First-principles data

formula & method & remark & minimum energy thermochemically required for the reaction at 0 K [eV] \\
\hline
gas-phase dissociative ionization e⁻ + ZrCl(OEt) → ZrCl⁺ + OEt + 2 e⁻ & CCSD(T)//ωB97X-D3(BJ) & not checked against measurements; a ground state's spin is unsure; a structure keeps a stray imaginary mode & 11.93 \\
dissociative ionization of gaseous HF by electron impact to give F + H⁺ + 2 e⁻ & CCSD(T)//ωB97X-D3(BJ) & not checked against measurements & 19.40 \\
reaction SiH$_{2}$FCl(g) + e⁻ → SiHFCl⁺(g) + H(g) + 2e⁻ & PBE0-D3(BJ)//ωB97X-D3(BJ) & not checked against measurements & 11.92 \\
dissociative attachment process e + PHBr → Br⁻ + PH in the gas phase & PBE0-D3(BJ)//ωB97X-D3(BJ) & not checked against measurements & -0.44 \\
Lu⁺ + O⁻ ion-pair channel in gas-phase electron–LuO collisions & ωB97M-V//ωB97X-D3(BJ) & not checked against measurements & 10.30 \\
gas-phase reaction e + AlH$_{2}$(CF$_{3}$) → CF$_{3}$⁺ + AlH$_{2}$ + 2e & r2SCAN-D4//ωB97X-D3(BJ) & not checked against measurements & 12.21 \\
the gas-phase ion-pair formation e⁻ + AlMe2(PH3) → AlMe(PH3)⁺ + CH3⁻ + e⁻ & B2GP-PLYP-D3(BJ)//ωB97X-D3(BJ) & not checked against measurements & 8.70 \\
gas-phase dissociative ionization e⁻ + InMe2(NMe2) → InMe(NMe2) + CH3⁺ + 2 e⁻ & B2GP-PLYP-D3(BJ)//ωB97X-D3(BJ) & not checked against measurements & 12.44 \\
reaction AsH(NH$_{2}$)(g) + e⁻ → AsH⁺(g) + NH$_{2}$⁻(g) + e⁻ & ωB97M-V//ωB97X-D3(BJ) & not checked against measurements & 11.52 \\
gas-phase dissociative ionization e⁻ + Si(OMe)2(OiPr) → Si(OMe)(OiPr)⁺ + OCH3 + 2 e⁻ & r2SCAN-D4//ωB97X-D3(BJ) & not checked against measurements & 10.93 \\
the gas-phase ion-pair formation e⁻ + InBr3(PMe3) → InBr2(PMe3)⁺ + Br⁻ + e⁻ & r2SCAN-D4//ωB97X-D3(BJ) & not checked against measurements & 6.41 \\
the gas-phase ion-pair formation e⁻ + TeMe(CF3) → TeMe⁺ + CF3⁻ + e⁻ & B2GP-PLYP-D3(BJ)//ωB97X-D3(BJ) & not checked against measurements & 8.81 \\
dissociative electron capture by gaseous RuH$_{2}$F to give RuHF⁻ and atomic hydrogen & r2SCAN-D4//ωB97X-D3(BJ) & not checked against measurements; a species has a lower, rearranged form & 0.69 \\
the gas-phase dissociative electron attachment e⁻ + ScCl2(SH) → ScCl(SH)⁻ + Cl & ωB97M-V//ωB97X-D3(BJ) & not checked against measurements & 3.64 \\
dissociative attachment process e + NbO$_{2}$Br → Br⁻ + NbO$_{2}$ in the gas phase & PBE0-D3(BJ)//ωB97X-D3(BJ) & not checked against measurements & 0.79 \\
the gas-phase dissociative ionization e⁻ + BMe3(AsH3) → BMe2(AsH3)⁺ + CH3 + 2 e⁻ & ωB97M-V//ωB97X-D3(BJ) & not checked against measurements & 9.37 \\
dissociative electron capture by gaseous ScOBr to give ScBr⁻ and atomic oxygen & PBE0-D3(BJ)//ωB97X-D3(BJ) & not checked against measurements & 5.81 \\
gas-phase dissociative electron attachment e⁻ + SnCl3(OEt) → SnCl3⁻ + OEt & PBE0-D3(BJ)//ωB97X-D3(BJ) & not checked against measurements; a structure keeps a stray imaginary mode & -1.15 \\
the gas-phase dissociative electron attachment e⁻ + MoCp2Cl → MoCp2 + Cl⁻ & PBE0-D3(BJ)//ωB97X-D3(BJ) & not checked against measurements & -0.06 \\
formation of the SnF(NH$_{2}$)$_{2}$⁺/F⁻ ion pair in electron collisions with free SnF$_{2}$(NH$_{2}$)$_{2}$ molecules & PBE0-D3(BJ)//ωB97X-D3(BJ) & not checked against measurements & 9.07 \\
formation of the Ga(OH)⁺/Cl⁻ ion pair in electron collisions with free GaCl(OH) molecules & B2GP-PLYP-D3(BJ)//ωB97X-D3(BJ) & not checked against measurements & 8.18 \\
the gas-phase dissociative electron attachment e⁻ + TeO2F2 → TeO2F⁻ + F & PBE0-D3(BJ)//ωB97X-D3(BJ) & not checked against measurements & -0.96 \\
the gas-phase ion-pair formation e⁻ + TiPhCl3 → TiCl3⁻ + Ph⁺ + e⁻ & PBE0-D3(BJ)//ωB97X-D3(BJ) & not checked against measurements & 8.79 \\
gas-phase dissociative electron attachment e⁻ + Si(O)Me → SiMe + O⁻ & PBE0-D3(BJ)//ωB97X-D3(BJ) & not checked against measurements & 4.64 \\